When tetragonal ScZn2Al2 [#139] is calculated with r2SCAN, the Sc 3d orbital occupancy per atom is 2.0, the EF-referenced center of mass of the occupied Sc 3d partial DOS is -1.75 eV, the Zn 3d orbital occupancy per atom is 9.9, the EF-referenced center of mass of the occupied Zn 3d partial DOS is -7.91 eV, the Al 3p orbital occupancy per atom is 2.8 and the EF-referenced center of mass of the occupied Al 3p partial DOS is -3.72 eV.

When tetragonal Ta2Fe5AlB2 [#127] is calculated with r2SCAN, the Ta 5d orbital occupancy per atom is 3.9, the EF-referenced center of mass of the occupied Ta 5d partial DOS is -3.08 eV, the Fe 3d orbital occupancy per atom is 7.0, the EF-referenced center of mass of the occupied Fe 3d partial DOS is -1.89 eV, the Al 3p orbital occupancy per atom is 2.4 and the EF-referenced center of mass of the occupied Al 3p partial DOS is -3.53 eV.

We ran r²SCAN+rVV10 on BaSrMnTe3 [Cmcm] and found that its Ba 5p orbital occupancy per atom is 6.0, its band center ε_5p − E_VBM of occupied Ba states is -13.00 eV, its Mn 3d orbital occupancy per atom is 5.4, its band center ε_3d − E_VBM of occupied Mn states is -2.81 eV, its Te 5s orbital occupancy per atom is 1.8 and its band center ε_5s − E_VBM of occupied Te states is -9.97 eV.

When monoclinic Ti9Te16 [#10] is calculated with r²SCAN+rVV10, the Ti 3d orbital occupancy per atom is 2.8, the EF-referenced center of mass of the occupied Ti 3d partial DOS is -2.35 eV, the Te 5s orbital occupancy per atom is 1.8, the EF-referenced center of mass of the occupied Te 5s partial DOS is -11.46 eV, the Te 5p orbital occupancy per atom is 4.4 and the EF-referenced center of mass of the occupied Te 5p partial DOS is -3.10 eV.

We ran r2SCAN on rhombohedral strontium metasilicate [#167] and found that its Si 3p orbital occupancy per atom is 0.9, its band center ε_3p − E_VBM of occupied Si states is -3.65 eV, its O 2p orbital occupancy per atom is 5.2 and its band center ε_2p − E_VBM of occupied O states is -1.94 eV.

We ran r2SCAN on CaSn(PO4)2 [C2/c] and found that its O 2p orbital occupancy per atom is 5.1 and its band center ε_2p − E_VBM of occupied O states is -2.82 eV.

We ran r2SCAN on monoclinic BaPd2SnS4 [#5] and found that its Sn 5p orbital occupancy per atom is 2.1, its S 3p orbital occupancy per atom is 4.7 and its band center ε_3p − E_VBM of occupied S states is -2.66 eV.

We ran r²SCAN+U on monoclinic SrGe2VO7 [#5] and found that its Ge 4s orbital occupancy per atom is 0.5, its band center ε_4s − E_VBM of occupied Ge states is -8.05 eV, its Ge 4p orbital occupancy per atom is 1.0, its band center ε_4p − E_VBM of occupied Ge states is -4.92 eV, its V 3d orbital occupancy per atom is 2.9 and its band center ε_3d − E_VBM of occupied V states is -3.18 eV.

When orthorhombic Sc2ReB6 [#55] is calculated with r2SCAN, the Sc 3d orbital occupancy per atom is 1.8, the EF-referenced center of mass of the occupied Sc 3d partial DOS is -2.97 eV, the Re 5d orbital occupancy per atom is 5.8, the EF-referenced center of mass of the occupied Re 5d partial DOS is -3.00 eV, the B 2p orbital occupancy per atom is 2.6 and the EF-referenced center of mass of the occupied B 2p partial DOS is -4.42 eV.

When AgSbTeO6 [P-31c] is calculated with r2SCAN, the Te 5s orbital occupancy per atom is 0.8, the band center ε_5s − E_VBM of occupied Te states is -11.13 eV, the Te 5p orbital occupancy per atom is 1.3, the band center ε_5p − E_VBM of occupied Te states is -6.74 eV, the O 2p orbital occupancy per atom is 5.0 and the band center ε_2p − E_VBM of occupied O states is -3.98 eV.

We ran r2SCAN on orthorhombic V12Au3Ge [#47] and found that its Ge 4p orbital occupancy per atom is 3.3 and its EF-referenced center of mass of the occupied Ge 4p partial DOS is -3.71 eV.

We ran r2SCAN on tetragonal Y3Ni2Au [#123] and found that its Y 4d orbital occupancy per atom is 2.2, its EF-referenced center of mass of the occupied Y 4d partial DOS is -2.20 eV, its Ni 3d orbital occupancy per atom is 8.9, its EF-referenced center of mass of the occupied Ni 3d partial DOS is -1.79 eV, its Au 5d orbital occupancy per atom is 9.6 and its EF-referenced center of mass of the occupied Au 5d partial DOS is -5.17 eV.

When tetragonal YPd15Sb4 [#123] is calculated with r2SCAN, the Sb 5p orbital occupancy per atom is 3.1 and the EF-referenced center of mass of the occupied Sb 5p partial DOS is -5.01 eV.

When Ag2PoSe3 [C2/c] is calculated with r²SCAN+rVV10, the Ag 4d orbital occupancy per atom is 9.8, the EF-referenced center of mass of the occupied Ag 4d partial DOS is -3.85 eV, the Po 6p orbital occupancy per atom is 3.2, the Se 4p orbital occupancy per atom is 4.6 and the EF-referenced center of mass of the occupied Se 4p partial DOS is -3.25 eV.

When triclinic Sr5Ca3Mn5Ti3O24 [#1] is calculated with r²SCAN+U, the Mn 3d orbital occupancy per atom is 4.8, the band center ε_3d − E_VBM of occupied Mn states is -4.13 eV, the Ti 3d orbital occupancy per atom is 1.9, the band center ε_3d − E_VBM of occupied Ti states is -3.30 eV, the O 2p orbital occupancy per atom is 5.1 and the band center ε_2p − E_VBM of occupied O states is -2.29 eV.

We ran r2SCAN on Cs2AgMgF6 [P4/mmm] and found that its Cs 5p orbital occupancy per atom is 5.9, its band center ε_5p − E_VBM of occupied Cs states is -4.99 eV, its Ag 4d orbital occupancy per atom is 9.3, its band center ε_4d − E_VBM of occupied Ag states is -2.58 eV, its F 2p orbital occupancy per atom is 5.8 and its band center ε_2p − E_VBM of occupied F states is -2.14 eV.

We ran r2SCAN on rhombohedral Hf2Co3Ir [#166] and found that its Hf 5d orbital occupancy per atom is 3.1, its EF-referenced center of mass of the occupied Hf 5d partial DOS is -2.88 eV, its Co 3d orbital occupancy per atom is 7.7, its EF-referenced center of mass of the occupied Co 3d partial DOS is -2.69 eV, its Ir 5d orbital occupancy per atom is 8.0 and its EF-referenced center of mass of the occupied Ir 5d partial DOS is -3.55 eV.

We ran r2SCAN on Ni5CuGe2 [Pbam] and found that its Ge 4p orbital occupancy per atom is 3.1 and its EF-referenced center of mass of the occupied Ge 4p partial DOS is -5.14 eV.

We ran r2SCAN on rhombohedral ScZrSeS [#160] and found that its Sc 3d orbital occupancy per atom is 2.0, its EF-referenced center of mass of the occupied Sc 3d partial DOS is -3.53 eV, its Zr 4d orbital occupancy per atom is 3.2, its EF-referenced center of mass of the occupied Zr 4d partial DOS is -3.46 eV, its Se 4p orbital occupancy per atom is 4.6 and its EF-referenced center of mass of the occupied Se 4p partial DOS is -5.16 eV.

When orthorhombic La2CuHfS5 [#36] is calculated with r2SCAN, the S 3p orbital occupancy per atom is 4.6 and the EF-referenced center of mass of the occupied S 3p partial DOS is -4.74 eV.

When hexagonal Ni5Ir [#189] is calculated with r2SCAN, the Ni 3d orbital occupancy per atom is 8.8, the EF-referenced center of mass of the occupied Ni 3d partial DOS is -2.32 eV, the Ir 5d orbital occupancy per atom is 8.0 and the EF-referenced center of mass of the occupied Ir 5d partial DOS is -3.82 eV.

We ran r2SCAN on monoclinic Zn3InGaO6 [#8] and found that its Zn 3d orbital occupancy per atom is 9.9, its band center ε_3d − E_VBM of occupied Zn states is -4.39 eV, its In 5s orbital occupancy per atom is 0.5, its band center ε_5s − E_VBM of occupied In states is -5.00 eV, its In 5p orbital occupancy per atom is 0.7 and its band center ε_5p − E_VBM of occupied In states is -3.39 eV.

We ran r²SCAN+rVV10 on trigonal Cs3BaHg2Cl9 [#164] and found that its Cs 5p orbital occupancy per atom is 6.0, its band center ε_5p − E_VBM of occupied Cs states is -6.68 eV, its Ba 5p orbital occupancy per atom is 6.0, its band center ε_5p − E_VBM of occupied Ba states is -10.89 eV, its Hg 5d orbital occupancy per atom is 10 and its band center ε_5d − E_VBM of occupied Hg states is -5.33 eV.

We ran r2SCAN on La3NiSn2 [Pnma] and found that its La 5d orbital occupancy per atom is 2.1, its EF-referenced center of mass of the occupied La 5d partial DOS is -1.73 eV, its La 4f orbital occupancy per atom is 0.1, its EF-referenced center of mass of the occupied La 4f partial DOS is -1.20 eV, its Ni 3d orbital occupancy per atom is 8.9 and its EF-referenced center of mass of the occupied Ni 3d partial DOS is -1.63 eV.